| Compound | Symmetry | Case | experiment | Functional | Remark | Result |
|---|---|---|---|---|---|---|
| InGaSSe | - | two-dimensional (2D) nanosheet, -1% uniaxial strain along a shortest lattice vector | - | PBEsol+D3(BJ) | doubtful | ionization potential 5.6 eV |
| CsSnClI2 | Pmmm, No. 47 | -0.5% biaxial strain in the (001) plane | - | DFT (PBE) | - | theoretical smallest direct gap 1.669 eV |
| IrCoNi2Si4 | Pm, No. 6 | +3% biaxial strain in the (001) plane | - | MACE-MPA-0 (machine-learned potential) | - | volume 13 Å³/atom |
| In3PAs2 | Imm2, No. 44 | - | - | DFT (LDA) | - | volume 27 Å³/atom |
| FePdNi2 | R3m, No. 160 | -2% uniaxial strain along [0001] | - | MACE-MPA-0 (machine-learned potential) | - | energy relative to the unstrained cell 4.709 meV/atom; uniaxial stress, positive in tension -5.967 GPa |
| ZrPtS4 | P2/m, No. 10 | -1.6% biaxial strain in the (100) plane | - | PBE+D3(BJ) | - | energy relative to the unstrained cell 4.755 meV/atom; mean in-plane stress, positive in tension -2.399 GPa |
| OsSi (osmium monosilicide) | P63/mmc, No. 194 | started as NiAs type | - | DFT (PBEsol) | - | energy relative to the P213 structure 345.3 meV/atom |
| Li2RhInO4 | P-3m1, No. 164 | - | - | optB88-vdW | - | theoretical band gap 0.4 eV |
| Sc3In2GaN6 | R3 | - | - | DFT (PBE) | - | lattice constant a 6.076 Å; lattice constant c 16.29 Å; density 4.957 g/cm³; mean distance to the nearest neighbour 2.064 Å |
| GaAl2N2P | P21, No. 4 | - | - | PBEsol+D3 | doubtful | hole mass (harmonic mean over directions) 0.488 m_e |
| GeSi7C8 | P3m1, No. 156 | - | - | PET-OMAD-S (machine-learned potential) | - | lowest optical phonon at the zone centre (negative if imaginary) 92.93 cm⁻¹ |
| PtIrGe2 | Pmc21 | -0.8% biaxial strain in the (001) plane | - | DFT (PBEsol) | - | lattice constant a 3.646 Å; lattice constant b 6.131 Å; lattice constant c 5.578 Å; density 14.19 g/cm³; mean distance to the nearest neighbour 2.464 Å; shortest distance from Ir to its first shell of neighbours 2.462 Å |
| VMo4 | Fmmm, No. 69 | - | - | DFT (PBE) | - | volume 15 Å³/atom |
| RbSb2 | Fd-3m, No. 227 | - | - | DFT (PBEsol) | - | volume 32 Å³/atom |
| K3MgFe2F9 | Cmmm, No. 65 | - | - | PBE+U | - | theoretical gap between filled and empty bands at the mesh's k-points, which can be wider than the band gap (0 if under 0.1 eV) 3.53 eV |
| ScBiAl2O6 | R3, No. 146 | -0.8% uniaxial strain along [1-100] | - | DFT (PBE) | - | theoretical band gap 3.0 eV |
| NiAg2Zn | P4/mmm | - | - | MACE-MPA-0 (machine-learned potential) | - | bulk modulus 104 GPa |
| Cd4ZnTe5 | R3m, No. 160 | - | - | AM05 | - | electron effective mass 0.07 m_e |
| Sr2HfSnO6 | Fm-3m, No. 225 | - | - | SevenNet-0 (machine-learned potential) | - | volume 14 Å³/atom |
| TaW2Mo2C5 | P3m1, No. 156 | P3m1 order with 7% unlike pairs | - | PET-MAD-S 1.6 (machine-learned potential) | - | formation energy -0.2 eV/atom |
| CoPd | P-6m2, No. 187 | - | - | DFT (PBEsol) | - | volume 13 Å³/atom |
| PdTa2S5Se | - | sheet, +3% uniaxial strain along a shortest lattice vector, other dimensions held | - | DFT (PBEsol) | - | density of states within about 0.2 eV of the Fermi level 0.159 states/eV per atom; energy relative to the unstrained cell 9.141 meV/atom; uniaxial stress, positive in tension 2.889 N/m |
| Tl2InCrF6 | Fm-3m, No. 225 | - | - | PBE+U | - | magnetic moment 0.0 μB/atom |
| TiO2 (titanium dioxide) | P3221, No. 154 | +1.6% biaxial strain in the (0001) plane | TiO2 (TiO2(B)): band gap 3.0 eV (n-type) | GW (G₀W₀@PBE) | - | theoretical band gap 5.6 eV |